LiScCoH₅ (P4/nmm), +3% biaxial strain in the (001) plane, other dimensions held by PBE => lowest optical phonon at the zone centre (negative if imaginary) 66.49 cm⁻¹
SnSiO4 (P321) by rigid-ion Morse (force field) => lowest optical phonon at the zone centre (negative if imaginary) -49.38 cm⁻¹
hcp Cd by LDA => lowest optical phonon at the zone centre (negative if imaginary) 53.68 cm⁻¹
CaCl₂ (R3̄m), on the lattice of CdCl2 by r2SCAN+D3(BJ)-ATM => lowest optical phonon at the zone centre (negative if imaginary) 176.4 cm⁻¹, mean electronic relative permittivity 2.825, long-wavelength refractive index (mean over directions) 1.681, birefringence (extraordinary less ordinary index) -0.048 [measured: unstrained CaCl2 (hydrophilite, Pnnm): refractive index = 1.605 (at 589 nm)]
B1 GeC, -3% biaxial strain in the (001) plane by LDA => lowest optical phonon at the zone centre (negative if imaginary) -268.5 cm⁻¹
IrRhAl₂ (P4/mmm), +1% biaxial strain in the (001) plane by PET-OMat-S (machine-learned potential) => lowest optical phonon at the zone centre (negative if imaginary) 117.1 cm⁻¹
MoTe2, sheet, +4.8% uniaxial strain along a shortest lattice vector by PBEsol => lowest optical phonon at the zone centre (negative if imaginary) 116.6 cm⁻¹
ScCd₂ (P6/mmm), at 3 GPa by SevenNet-0 (machine-learned potential) => lowest optical phonon at the zone centre (negative if imaginary) 44.47 cm⁻¹
CoNiAl₂ (P4/mmm), +2.4% biaxial strain in the (100) plane by PBEsol => lowest optical phonon at the zone centre (negative if imaginary) 172.4 cm⁻¹
Ag₂FeO₂ (R3̄m) by PET-OMat-S (machine-learned potential) (remark: doubtful: it relaxed to a cell whose proportions differ from the given one's by over 8%) => lowest optical phonon at the zone centre (negative if imaginary) -33.86 cm⁻¹
In2AlSb3 (I-4m2), +1% biaxial strain in the (001) plane, other dimensions held by PET-OMat-S (machine-learned potential) => lowest optical phonon at the zone centre (negative if imaginary) 40.80 cm⁻¹
zincblende GaSb (F4̄3m), +3% biaxial strain in the (001) plane by SevenNet-0 (machine-learned potential) => lowest optical phonon at the zone centre (negative if imaginary) 172.1 cm⁻¹
Cs2PtBr6 (Fm-3m), on the lattice of Cs2PtCl6 by PBEsol => lowest optical phonon at the zone centre (negative if imaginary) 52.12 cm⁻¹, birefringence (extraordinary less ordinary index) 0.000
Pt₂ZnCoO₄ (P2/m) by MACE-MPA-0 (machine-learned potential) => lowest optical phonon at the zone centre (negative if imaginary) 68.60 cm⁻¹
α-quartz SiO2 (P3221), +3% uniaxial strain along [1-100], other dimensions held by rigid-ion Morse (force field) => lowest optical phonon at the zone centre (negative if imaginary) 150.5 cm⁻¹
Ge₂InGaTe₅ (R3m) by LDA => lowest optical phonon at the zone centre (negative if imaginary) 27.53 cm⁻¹
ZrO₂ (Pca2₁), +3% biaxial strain in the (100) plane by PBE => lowest optical phonon at the zone centre (negative if imaginary) 107.8 cm⁻¹, mean electronic relative permittivity 5.528, long-wavelength refractive index (mean over directions) 2.351 [measured: unstrained ZrO2 (cubic, Fm-3m): refractive index = 2.18 (at 589 nm, cubic zirconia); unstrained ZrO2 (phase not stated): electronic permittivity = 4.8 (refractive index squared)]
HfZr3Si4 (Pm) by SevenNet-0 (machine-learned potential) => lowest optical phonon at the zone centre (negative if imaginary) 97.67 cm⁻¹
SnMoS2Se2 (P-6m2), +2% biaxial strain in the (0001) plane by LDA => lowest optical phonon at the zone centre (negative if imaginary) 33.64 cm⁻¹
VMoN₂ (P3̄m1), +3% biaxial strain in the (0001) plane, other dimensions held by PBEsol => lowest optical phonon at the zone centre (negative if imaginary) 211.8 cm⁻¹
In₂Al₃NSb₄ (R3m) by PET-MAD-S 1.6 (machine-learned potential) => lowest optical phonon at the zone centre (negative if imaginary) -185.3 cm⁻¹
CdZnTe₂ (P4̄m2), -2.4% biaxial strain in the (110) plane by bond-order (force field) => lowest optical phonon at the zone centre (negative if imaginary) 88.64 cm⁻¹
MoRu2Al (Fm-3m), at 9 GPa by PBEsol => lowest optical phonon at the zone centre (negative if imaginary) 170.1 cm⁻¹
3R-MoSe₂ (R3m) by PBE+D3(BJ) => lowest optical phonon at the zone centre (negative if imaginary) 168.4 cm⁻¹, mean electronic relative permittivity 14.67, long-wavelength refractive index (mean over directions) 3.830 [measured: MoSe2 (2H, P63/mmc): electronic permittivity = 17.1 (in the basal plane, infrared reflectivity), refractive index = 4.8 (at 630 nm, Kramers-Kronig reflectivity)]
Sb3As (R-3m), +3% biaxial strain in the (0001) plane, other dimensions held by PET-OMAD-S (machine-learned potential) => lowest optical phonon at the zone centre (negative if imaginary) 54.01 cm⁻¹
wurtzite LiCl by PET-MAD-S 1.6 (machine-learned potential) => lowest optical phonon at the zone centre (negative if imaginary) 68.04 cm⁻¹
Cd₃In₂GeO₈ (Cm) by SevenNet-0+D3(BJ) (machine-learned potential) => lowest optical phonon at the zone centre (negative if imaginary) 42.10 cm⁻¹
InBN₂ (P3m1) by PBEsol => lowest optical phonon at the zone centre (negative if imaginary) 175.6 cm⁻¹
Li5Cl4Br (I4/mmm), at 16 GPa by r2SCAN+rVV10 => lowest optical phonon at the zone centre (negative if imaginary) 84.46 cm⁻¹
Al₂NP (P3m1), -2% biaxial strain in the (0001) plane by PET-MAD-S 1.6 (machine-learned potential) => lowest optical phonon at the zone centre (negative if imaginary) 169.6 cm⁻¹
NiBr₂ (R3̄m), +0.8% biaxial strain in the (0001) plane by vdW-DF-C09 (remark: doubtful: differences from other cells or methods may come from unequal k-meshes, smearings or other settings) => lowest optical phonon at the zone centre (negative if imaginary) 109.0 cm⁻¹
CdGa5P4 (R3m) by GFN1-xTB (tight binding) => lowest optical phonon at the zone centre (negative if imaginary) 17.97 cm⁻¹